DFT results

Calculations on isopropoxodimethylaluminium adsorbed on TiN(111) capped by 1 ML O in the next-layer N positions, with one in three O bearing H (0.93 nm² cell) with transition-state theory on rev-vdW-DF2//r²SCAN+rVV10 (remark: not checked against measurements) yield an activation energy for molecular desorption from the Arrhenius equation at 250 °C of 0.51 eV, a log10 of the rate coefficient for molecular desorption in s⁻¹ at 150 °C of 11.8 and a log10 of the rate coefficient for molecular desorption in s⁻¹ at 250 °C of 13.0.

Calculations on an ordered monolayer of the phosphonic acid C4H11O3P (R-PO(OH)2 → RPO3* + H2, R = butyl) on clean Ru(0001) (3.97 molecules per nm², 1 per cell) with r²SCAN+rVV10 on rev-vdW-DF2 geometries (remark: not checked against measurements) yield a SAM formation energy per molecule vs the unfunctionalized surface and gas-phase precursor (negative if exothermic) of -2.46 eV and a bare-substrate work function of 5.17 eV.

Calculations on the reaction NHN* → NH* + N* on Ir(211) with optB88-vdW//rev-vdW-DF2 (remark: the same calculation in rev-vdW-DF2 missed its lab check) yield a reaction barrier measured from the adsorbed reactant of 0.68 eV.

Calculations on an O atom (in CHO2, which has no bond to the surface; bonded to C; accepting 2 H bonds from N; one of 2 alike) of reacted HCOOH (split into CHO2 (with no bond to the surface) and H (on N)) on AlN(0001) with 0.75 ML NH2 and 0.25 ML NH3 together capping every top Al atom (coverage 1.00 per nm²) with r²SCAN on r²SCAN+rVV10 geometries (remark: the slab has an unscreened polarization field; other products may be lower) yield a Q_Bader of O (ground state) of -1.26 e, an atoms-in-molecules (AIM) charge on O with the core vacancy present and its charge counted of -0.70 e, an adsorbate Bader electron gain in the core-hole state (overstates charge transfer) of 0.12 and a difference between the highest and lowest initial-state O 1s shifts of like atoms of 0.23 eV.

With r²SCAN, we obtain for an O atom (bonded to 2 In and 1 Ga; 2.49 Å from the defect) at an O vacancy holding one H (charge -1; as H on metal; the missing O was bonded to 1 In and 2 Ga; nearest metals Ga at 1.9 Å, In at 2.5 Å, Ga at 2.7 Å, In at 3.0 Å and In at 3.6 Å) in amorphous In-Ga-Zn-O (In:Ga:Zn = 1:2:1) (remark: not checked against measurements; a learned potential made the glass; metals trap two of the electrons, and in HSE06 such forms are almost never as stable as charge +1; includes a lasting rearrangement of the glass; without the cell's charged background, about 0.2 eV higher per unit of positive charge; with the core hole its sign may differ) an O 1s binding energy shift in the initial-state approximation, relative to the O mean in the pristine film of 0.73 eV and an initial-state O 1s core-level binding energy shift relative to the same atom in the defect-free structure of 0.27 eV.

With transition-state theory on r²SCAN+rVV10, we obtain for the reaction HfCp(NMe2)3 → Hf(C5H5)(NMe2)2* + NMe2* (HfCp(NMe2)3 = (cyclopentadienyl)tris(dimethylamido)hafnium) at a full inhibitor layer of hexanethiol (bound by HexSH → C6H13S* + ½ H2; 6.1 per nm²) on bare W(110) (1.48 nm² cell, gas at 10 Pa) (remark: not checked against measurements; a structure isn't fully relaxed; a surface atom is drawn up, over an unknown barrier; from a constrained structure, not a true saddle; with estimated vibrations) an Arrhenius activation energy Ea with the adsorbed state as initial state, T = 250 °C of 10.85 eV, a log10 of the pre-exponential factor for the reaction from the adsorbed state in s⁻¹ at 250 °C of 8.2, a log k (base 10, k in s⁻¹) for the surface reaction from the adsorbed state at 250 °C of -96.3 and a log10 of the reactive sticking probability at 250 °C of -112.3.

With collision theory for hard spheres 5 Å across, we obtain for the gas-phase ligand exchange GaF3 + AlCl3 → GaClF2 + AlCl2F (remark: not checked against measurements; no saddle was found, and the real rate may be far lower; the pair may be trapped as a complex) a log10 of an upper limit on the rate constant (cm³ molecule⁻¹ s⁻¹) at 100 °C in the high-pressure limit of -9.6, a log10 of an upper limit on the rate constant (cm³ molecule⁻¹ s⁻¹) at 200 °C in the high-pressure limit of -9.5, a log10 of an upper limit on the rate constant (cm³ molecule⁻¹ s⁻¹) at 300 °C in the high-pressure limit of -9.5 and a log10 of an upper limit on the rate constant (cm³ molecule⁻¹ s⁻¹) at 400 °C in the high-pressure limit of -9.4.

Calculations on N on O's site in MgO (Fm-3m) (charge +1, spin 1, about D3d symmetry, nucleus: N with 6 Mg at 2.22 Å, part of the defect and with the most spin) with HSE06 yield a ¹⁴N principal hyperfine coupling constant (smallest in magnitude) of -28.1 MHz, a ¹⁴N A-tensor eigenvalue of intermediate magnitude of 28.2 MHz, an A(¹⁴N) principal value (largest in magnitude) of 28.2 MHz and a core polarisation term of the ¹⁴N isotropic HFCC of -37.1 MHz.

With DD-RSH-CAM, we obtain for substitutional Co on the Ge site in α-GeSe (remark: this charge state isn't settled) a nearest-neighbour distance dNN of Co (neighbour: Se), charge 0 of 2.49 Å and a magnitude of the Co displacement from its lattice site for defect charge 0 of 0.64 Å.

With HSE06-D3(BJ)//r²SCAN+rVV10 with a CCSD(T) cluster correction, we obtain for the etch step (*Si)3SiH + Cl2(g) → (*Si)3SiCl + HCl(g) (Cl2 replacing H) on Si(111), with one H on each top Si atom (1.15 nm² cell) (remark: r2SCAN+rVV10 missed its lab check on barriers; a lower path may exist) an intrinsic barrier from the adsorbed state of 0.76 eV, a transition-state energy relative to the separated reactants of 0.61 eV, an activation energy of the reverse reaction, measured from the adsorbed products of 3.54 eV and an effective barrier including desorption, defined as the largest rise from any state to a later state of 0.76 eV.

With scalar-relativistic LDA, we obtain for an isolated system of one neutral neon atom and one neutral tellurium atom (lowest electronic state found, relative to the separate atoms) (remark: not checked against measurements) a V(r = 0.2 Å) of 9371.8 eV, a V(r = 0.25 Å) of 5768.0 eV, a V(r = 0.3 Å) of 3813.4 eV, a V(r = 0.35 Å) of 2657.7 eV, a V(r = 0.4 Å) of 1898.2 eV and a V(r = 0.45 Å) of 1370.6 eV.

With HSE06 (relaxed in HSE06), we obtain for an interstitial H2 molecule in amorphous In-Ga-Zn oxide (In:Ga:Zn = 5:1:6) (mean over sites beside voids, Fermi level at the conduction band minimum, against H2 gas) (remark: a learned potential made the glass; not checked against measurements) an E_f(intact H2, q = 0) of 0.28 eV.

With PBE0-D3(BJ)//ωB97X-D3(BJ), we obtain for the vapor-phase elimination of atomic O from ReOCl2 to give ReCl2 (remark: not checked against measurements) a bond cleavage energy at 0 K of 6.28 eV.

With harmonic transition-state theory on optB88-vdW//rev-vdW-DF2, we obtain for SiClI3(ads) → SiI3(ads) + Cl(ads) on C54-TiSi2(131) (Si/Ti termination, a < b < c) (remark: the same calculation in rev-vdW-DF2 missed its lab check on barriers; it probably has a faster way to split; only an estimate, as no saddle converged; a reactant or product has no intact minimum) a log10 of the reverse rate coefficient in s⁻¹ per surface site at 300 °C, for unit coverages of the reacting species of -2.1.

Calculations on the conversion of surface-bound SiClOC(CH3)(CHC(CH3)(O)) to surface-bound SiOC(CH3)(CHC(CH3)(O)) plus one Cl adatom on the silicon-terminated (011) face of MnP-type RhSi (b the shortest axis, c the longest) with optB88-vdW//rev-vdW-DF2 (remark: not checked against measurements) yield a ΔE_rxn (species adsorbed separately) of 0.43 eV.

Calculations on the reaction Mo(CO)6 → Mo(CO)5* + CO at a full inhibitor layer of hexafluoroacetylacetone (enol) (bound by Hhfac + NH2* → C5HO2F6* + NH3; 1.7 per nm²), less one molecule per cell, on amorphous Si3N4 with 4.3 NH2 and 4.3 NH per nm² (1.16 nm² cell, gas at 10 Pa) with transition-state theory on ωB97M-V//r²SCAN+rVV10 (remark: not checked against measurements; its edge-sharing tetrahedra may be unusually reactive; one patch of a glass that a learned potential made; the slab has a lower form; with estimated vibrations) yield a log k (base 10, k in s⁻¹) for the surface reaction from the adsorbed state at 250 °C of -2.9.

With rev-vdW-DF2, we obtain for the reaction Ta((CH3)3CNH)N* → Ta((CH3)3CN)N* + H* on N-terminated ε-TaN(10-11) (remark: this method puts whole depositions too far uphill) a ΔE_rxn (species adsorbed separately) of -0.80 eV.

With r²SCAN, we obtain for substitutional N on the O site neighboring substitutional Sn on the Si site in alpha-quartz SiO2 (P3221) (charge -1, C1 symmetry, atom: the defect's N, with 1 Si and 1 Sn as neighbours) an angle at the nitrogen atom between its bonds to Si and Sn of 119 deg.

Calculations on the reaction Al-O + H2O → Al-OH + H-O of one molecule with one Al-O bond in vitreous Al3O3N (at one 1.85 Å bond picked for a low transition state, with the attacked Al bonded to 4 O and 1 N, and the leaving O to 3 Al at angles of 132° and 139° to the bond) with transition-state theory on r²SCAN+rVV10 (remark: not checked against measurements; a learned potential made the glass; other bonds change too; the search is unsure in glasses with a metal; includes the molecule's move from another atom, where it may react more easily; rough, as the saddle's unstable mode wasn't resolved; a higher saddle may lie on the way; no tunnelling or back reaction) yield a log₁₀ k (k in s⁻¹, from the reactant complex, 400 °C) of 12.0 and a log₁₀ k (k in s⁻¹, from the reactant complex, 900 °C) of 12.3.

With rev-vdW-DF2 with HSE06 band edges, we obtain for substitutional Ga on the Zr site in monoclinic ZrO2 (with the pure elements as reservoirs) (remark: not checked against measurements) a formation energy with the Fermi level at midgap of 6.08 eV and a ground-state defect charge for EF − EV = Eg/2 of -1 e.

Calculations on Al,Ce-codoped m-HfO2 (P21/c), 6.25% Al and 3.12% Ce per cation site, compensating V_O on 1.56% of O sites (stress-free, one quasi-random Hf29Al2CeO63 cell) with r²SCAN (remark: not checked against measurements) yield a min(apc, bpc, cpc) of 5.115 Å, an intermediate pseudocubic lattice parameter of 5.161 Å and a longest pseudocubic lattice parameter of 5.282 Å.

With rev-vdW-DF2, we obtain for CH3N(CH2)CH2CN(CH3)CH3 adsorbed on the Co (0001) facet a shortest C–Co bond length between adsorbate and surface of 1.93 Å, a shortest N–Co bond length between adsorbate and surface of 2.01 Å, a longest C-N bond length in the adsorbate of 1.49 Å and a r(C–C) within the adsorbate of 1.52 Å.

Calculations on an Al-on-Ni antisite in Ni5Al3 (Cmmm) (site of multiplicity 4 and symmetry ..2/m, with the a axis shorter than b) with r²SCAN + dilute-defect thermodynamics with r²SCAN vibrations (remark: not checked against measurements) yield a log10 of the equilibrium defect site fraction (per lattice site) at 400 °C, on-stoichiometry of -10.6, a lg cd at thermal equilibrium, 400 °C, +0.2 at.% Al off stoichiometry, cd per lattice site of -9.4 and a lg cd at thermal equilibrium, 400 °C, +0.2 at.% Ni off stoichiometry, cd per lattice site of -11.8.

Calculations on the gas-phase dissociative ionization e⁻ + InH2(NEt2) → InH2 + NEt2⁺ (rearranged) + 2 e⁻ with ωB97M-V//ωB97X-D3(BJ) (remark: not checked against measurements) yield a thermochemical onset at 0 K of 7.74 eV.

Calculations on O on S's site beside O on S's site across the layer in free-standing monolayer 2H-MoS2 with rev-vdW-DF2 yield a charge state with the lowest formation energy at midgap EF of 0.00 e.

Calculations on interstitial O in amorphous In-Ga-Zn oxide (In:Ga:Zn = 3:2:1) (at a site where it rests at charge 0 as a peroxide ion, with O bonded to Ga at 1.97 Å, Ga at 2.02 Å, Zn at 2.15 Å, and O bonded to In at 2.18 Å, Zn at 2.24 Å, Fermi level at the conduction band minimum, against ½O2) with HISS (remark: a learned potential made the glass; not checked against measurements, and a related check on crystals missed; a single hole may be bound too weakly; one site in one model) yield a charged-state formation energy (q = -1) of 0.25 eV.

Calculations on Ti in place of one Si atom 0.5 Å below the Si-terminated tetragonal WSi2(112) surface (Ti relaxes off the site) with RPBE on rescaled rev-vdW-DF2 geometries (remark: the same calculation in rev-vdW-DF2 missed its lab check on pure metals) yield a substitutional formation energy E_form (Ti supplied by solid titanium, Si removed to solid silicon) of 0.05 eV and a segregation energy ΔE_seg referenced to a like site 4.4 Å beneath the surface (negative values favour this site) of -0.57 eV.

Calculations on an isolated system of one neutral hydrogen atom and one neutral fluorine atom (lowest electronic state found, head-on collision, by centre-of-mass energy) with scalar-relativistic r²SCAN (remark: not checked against measurements) yield a distance of closest approach r0 at E = 1000 eV of 0.0823 Å.

With LAK on r²SCAN geometries, we obtain for a Ga atom (neighbours O at 1.83, 1.83 and 1.89 Å; nearest metal Ga at 3.03 Å; 1.91 Å from the defect) with the most spin in its sphere at an O vacancy (charge +1; the missing O was bonded to 3 Ga; nearest metals Ga at 1.8 Å, Ga at 1.9 Å, Ga at 2.5 Å, Zn at 3.1 Å and Ga at 3.4 Å) in amorphous Ga-Zn oxide (Ga:Zn = 5:1) (remark: a learned potential made the glass; this form is never the stable one in HSE06) a local s spin magnetization inside the PAW sphere of 0.100 electrons, a p contribution to the atom's net spin in its projector augmented-wave (PAW) sphere of 0.099 electrons and a nd↑ − nd↓ in the atom's PAW sphere of 0.006 electrons.

Calculations on the single Shockley stacking fault (3,1) on (0001) in SiC (P63mc) (4H polytype, Zhdanov numbers counted towards the Si face, with 10×10²⁰ free electrons per cm³) with HSE06 on r²SCAN geometries (remark: not checked against measurements; the cell has little or no gap) yield a planar fault energy of -44.4 mJ/m².

Calculations on a full inhibitor layer of imidazole (bound by imidazole → C3H3N2* + ½ H2) on clean Cu(111) (1.48 nm² cell, 6.1 molecules per nm²) with r²SCAN+rVV10 (remark: this method missed its lab check on layers' densities and losses) yield a mean ΔEr per molecule of -0.61 eV and a reaction energy for returning the most weakly bound molecule to the layer of -0.37 eV.

Calculations on the reaction O-ZnEt* + N2O → O-Zn(OEt)* + N2 (oxidant's insertion; following O-H* + ZnEt2 → O-ZnEt* + C2H6; the grafted Zn is bonded to one O and one OH of the surface) on hydroxylated wurtzite ZnO(0001) surface with a bridging OH density of 5.6 nm⁻² (1.08 nm² cell) with RPBE//r²SCAN+rVV10 (remark: not checked against measurements; the polar slab has an unscreened field) yield an adsorption energy before reaction (negative if bound) of 0.30 eV, an energy of reaction between isolated reactants and isolated products of -2.28 eV, an energy of the adsorbed products relative to the separated reactants, before desorption of -2.12 eV and a desorption energy of the gas-phase product of -0.16 eV.